Computed values

0.25 ML O(hcp)/Ru(0001) in the (2×2) phase, reaction Ru(tmm)(CO)3 → C7H5O3Ru* + H* (by C-H scission, on the surface's metal atoms; Ru(tmm)(CO)3 = tricarbonyl(trimethylenemethane)ruthenium), surface cell area 1.01 nm² by optB88-vdW//r2SCAN+rVV10 (remark: r2SCAN+rVV10 missed its lab check on barriers) -> activation barrier from the adsorbed state 1.13 eV, E$_{TS}$ − E(separated reactants) -1.36 eV
gaseous Ti(CH2SiMe3)Cl2, name: dichloro(trimethylsilylmethyl)titanium by ωB97M-V//ωB97X-D3(BJ) (remark: not checked against measurements) -> adiabatic EA 1.77 eV
CH$_{3}$CCH/γ-TiAl(110) (Al-terminated) by detailed balance with unit sticking on rev-vdW-DF2 (remark: this method missed its lab check on binding energies) -> log10(k$_{d}$/s⁻¹) for desorption at 200 °C -8.5, log10(k$_{d}$/s⁻¹) for desorption at 300 °C -4.0, log10(k$_{d}$/s⁻¹) for desorption at 400 °C -0.8
an isolated pair of neutral Si and Zn atoms, lowest electronic state found, the interaction energy over the bare nuclei's repulsion by scalar-relativistic r2SCAN (remark: not checked against measurements) -> screening function χ at an internuclear separation of 1.1 Å 0.00719, screening function χ at an internuclear separation of 1.2 Å 0.00518, screening function χ at an internuclear separation of 1.3 Å 0.00370, screening function χ at an internuclear separation of 1.4 Å 0.00259, screening function χ at an internuclear separation of 1.5 Å 0.00175, screening function χ at an internuclear separation of 1.6 Å 0.00110
bare Mo(110) versus amorphous SiO2 with 4.1 OH per nm², initial uptake of triethylaluminium after the inhibitor aniline (100 Pa; a full layer wherever it stays), precursor at 10 Pa by transition-state theory on rev-vdW-DF2//r2SCAN+rVV10 (no better than guessing on published processes) (remark: this method missed its lab check on sticking probabilities; first steps on ideal surfaces, not a film's selectivity; one patch of a glass that a learned potential made; the slab has a lower form; this approach missed its lab check on selectivity) -> log10(R_Mo(110)/R_SiO$_{2}$) for uptake at 150 °C -8.5, log10(R_Mo(110)/R_SiO$_{2}$) for uptake at 250 °C -8.2, log10(R_Mo(110)/R_SiO$_{2}$) for uptake at 350 °C -7.9
a shorted capacitor of tetragonal (P4mm) BaTiO3 (001) between Pt(001) electrodes, 9 cation planes thick, ending in BaO, fcc Pt strained to fit the film, abrupt single-domain model by TASK on r2SCAN+rVV10 geometries (remark: the same calculation in r2SCAN+rVV10 missed its lab check; the film is so thin that its interfaces distort its middle; includes any change in the interface's bonding) -> electron barrier with polarization pointing away from the electrode minus that with it pointing toward the electrode -0.29 eV
amorphous In-Ga-Zn oxide (In:Ga:Zn = 5:1:6), O atom (bonded to 1 In and 3 Zn at 1.99 to 2.11 Å), defect-free, quenched sample 4 by HSE06 on r2SCAN geometries (remark: such values missed their lab check; a learned potential made the glass) -> ¹⁷O C_Q -2.62 MHz
model native oxide of Cu: Cu$_{2}$O(100), bridging OH coverage 5.6 per nm², inhibitor layer of acetylacetone (enol) (bound by Hacac + OH* → C5H7O2* + H2O), surface cell area 1.43 nm² by HSE06-D3(BJ)//r2SCAN+rVV10 (remark: r2SCAN+rVV10 missed its lab check on layers' densities and losses) -> reaction energy per newly adsorbed molecule as the surface density rises from 0 to 0.7 molecules/nm² -0.29 eV, reaction energy per newly adsorbed molecule as the surface density rises from 0.7 to 1.4 molecules/nm² -0.34 eV, reaction energy per newly adsorbed molecule as the surface density rises from 1.4 to 2.1 molecules/nm² -0.41 eV, reaction energy per newly adsorbed molecule as the surface density rises from 2.1 to 2.8 molecules/nm² -0.51 eV, reaction energy per newly adsorbed molecule as the surface density rises from 2.8 to 3.5 molecules/nm² 1.30 eV
monolayer of MoS2, one impact of a neutral 25 eV Ar atom, incident along the normal, aimed at a point 0.1 Å from the highest Mo atom, on a line that passes 1.77 Å from S at the top and 1.80 Å from S at the top, slab at 0 K, depths below the host's highest atom, negative above it by r2SCAN molecular dynamics (remark: one trajectory, not a mean) -> instantaneous penetration depth of the projectile at 1.2 fs -3.27 Å, instantaneous penetration depth of the projectile at 7.1 fs -2.62 Å, instantaneous penetration depth of the projectile at 13.1 fs -1.97 Å, instantaneous penetration depth of the projectile at 19.4 fs -1.33 Å, instantaneous penetration depth of the projectile at 27 fs -0.70 Å, instantaneous penetration depth of the projectile at 38.4 fs -0.18 Å
single gas-phase pair of neutral As atoms, pair energy minus the sum of the isolated-atom energies, lowest state found by scalar-relativistic PBE0 (remark: not checked against measurements) -> pair potential V(r) at r = 2 Å -3.584 eV
Al4Ca (I4/mmm), randomly placed Ca vacancies, 6.0 per 100 lattice sites, or 30% of the Ca sites by PBEsol (remark: a cell changed shape, which a film might not allow) -> calculated density 2.22 g/cm^3, ΔV/V$_{0}$ vs. the defect-free crystal with equal site count (uncertainty ≥ 0.5 percentage points) -2.0 %
gas-phase dissociative ionization e⁻ + SnH2(NHMe2) → SnH2⁺ (as loosely held pieces) + HNMe2 + 2 e⁻ by CCSD(T)//ωB97X-D3(BJ) (remark: not checked against measurements) -> thermochemical threshold at 0 K 8.82 eV
germanium (Ge), pair made of interstitial fluorine and a substitutional boron atom, lowest formation energy configuration for each q by r2SCAN (remark: the pair may not be bound) -> relaxation volume in charge state -2 with the Fermi level at the valence band maximum -13.6 Å3, ΔV$_{rel}$ (q = -2, E$_{F}$ = E$_{C}$) -28.5 Å3, minimum dE_f/dε over defect orientations for biaxial tensile strain in the (001) plane, q = -2, E$_{F}$ at the VBM 71 meV/%, upper bound over defect orientations of the formation energy change per unit tensile biaxial strain in the (001) plane, charge -2, Fermi level at VBM 84 meV/%, lowest slope of formation energy vs. tensile strain among defect orientations, uniaxial stress along [110], charge -2, Fermi level at the valence band maximum 32 meV/%, upper limit over orientations of the formation energy vs. tensile strain slope, uniaxial stress along [110], charge -2, Fermi energy at the valence band edge 41 meV/%
the gas-phase dissociative ionization e⁻ + Ru(CO)(NH3) → Ru(CO) + NH3⁺ + 2 e⁻ by r2SCAN-D4//ωB97X-D3(BJ) (remark: not checked against measurements) -> thermochemical threshold at 0 K 11.18 eV
amorphous InGaZnO4, O atom (neighbours Ga at 1.85 Å (which has 5 O), Zn at 2.02 Å (4 O), In at 2.09 Å (4 O); 3.32 Å from the defect) at an O vacancy holding two H (charge 0; as two H on metals; the missing O was bonded to 2 In and 1 Ga; nearest metals In at 2.0 Å, Ga at 2.0 Å, In at 2.9 Å, Ga at 3.6 Å and Ga at 3.9 Å) by r2SCAN ΔSCF (remark: not checked against measurements; a learned potential made the glass; includes a lasting rearrangement of the glass) -> ΔBE(O 1s) relative to the O mean in the defect-free film -0.43 eV
the gas-phase dissociative ionization e⁻ + InCl3(PMe3) → InCl2(PMe3)⁺ + Cl + 2 e⁻ by B2GP-PLYP-D3(BJ)//ωB97X-D3(BJ) (remark: not checked against measurements) -> thermochemical threshold at 0 K 10.33 eV
PtAl (P2$_{1}$3), randomly located platinum vacancy defects (V_Pt), Pt-site fraction 12%, overall site fraction 6.2/100 by r2SCAN on PBEsol geometries -> approximate percentage of the projected density of states at E$_{F}$ on Al atoms 16 %, approximate percentage of the projected density of states at E$_{F}$ on Pt atoms 84 %
hexagonal germanium dioxide, $\mathrm{Li_{i}}$ diffusion, path: the lowest for long-range travel along one line, charge +1 by HSE06 (remark: not checked against measurements) -> diffusion energy barrier 0.20 eV, volume of migration, defined as +∂E$_{m}$/∂p 1.0 Å3, slope of migration energy vs. tensile biaxial strain in the (001) plane -9 meV/%, lower limit over orientations of the slope of hopping barrier versus tensile strain, uniaxial loading along [100] -11 meV/%, upper limit over orientations of the slope of hopping barrier versus tensile strain, uniaxial loading along [100] 12 meV/%
amorphous SiO$_{2}$ network, reaction Si-O + H2S → Si-SH + H-O of one molecule with one Si-O bond, attack at the Si of one SiO4 unit, 1.64 Å bond picked for low final-state energy, leaving O shared by 2 Si with a bridging angle of 128° by r2SCAN on r2SCAN+rVV10 geometries (remark: not checked against measurements; a learned potential made the glass) -> energy of the molecular precursor state relative to the gas-phase molecule plus the empty glass -0.07 eV
amorphous Si$_{3}$N$_{4}$ with 4.3 NH$_{2}$ and 4.3 NH per 100 Å² of surface, Mo(CO)6 adsorbed on a full inhibitor layer of methanesulfonic acid (bound by MeSO3H + NH2* → CH3SO3* + NH3; 3.4 per nm²), surface cell area 1.16 nm² by transition-state theory on optB88-vdW//r2SCAN+rVV10 (remark: not checked against measurements; one patch of a glass that a learned potential made; the slab has a lower form; with estimated vibrations) -> Arrhenius activation energy E$_{a}$,des for desorption of the intact molecule, T = 250 °C 0.68 eV, log10(k$_{des}$/s⁻¹) for molecular desorption at 150 °C 8.3, log10(k$_{des}$/s⁻¹) for molecular desorption at 250 °C 9.9, log10(k$_{des}$/s⁻¹) for molecular desorption at 350 °C 10.9
decomposition of adsorbed CH$_{2}$CC to adsorbed CH$_{2}$ and adsorbed C2 on the Cu(111) surface by harmonic transition-state theory on optB88-vdW//rev-vdW-DF2 (remark: the same calculation in rev-vdW-DF2 missed its lab check on barriers) -> base-10 logarithm of the forward reaction rate constant in s⁻¹ at 200 °C -8.4, base-10 logarithm of the forward reaction rate constant in s⁻¹ at 300 °C -4.7, base-10 logarithm of the forward reaction rate constant in s⁻¹ at 400 °C -2.1, log10 of the reverse rate constant in s⁻¹ at 300 °C, per site at unit coverages 7.0
HfO$_{2}$ in the orthorhombic Pbcn structure with 6.25% Ce substitution on the cation sublattice, no applied stress, one SQS realization with cell contents Hf$_{30}$Ce$_{2}$O$_{64}$ by r2SCAN (remark: not checked against measurements) -> energy difference from the polar Pca2_1 phase, E − E(Pca2_1) 22.8 meV per formula unit
gas-phase reaction NiCl2 → NiCl + Cl by CCSD(T)//PBE0-D3(BJ) (remark: the program warned about an electronic state; a large T1 diagnostic) -> ΔH$_{rxn}$ at 298 K 370.2 kJ mol⁻¹
H-terminated Si(001)-(2×1), band of the Ge-H stretch of GeH2 bonded to two Si (4 modes per cell) at the reacting site before the step H* + H* → H2(g) (with one atom from each of two neighbouring top atoms that aren't dimerised (GeH-H and GeH-H); each site atom also has an outer H), 2.4 nm² surface cell by PBEsol -> intensity-weighted average harmonic wavenumber 2019 cm^-1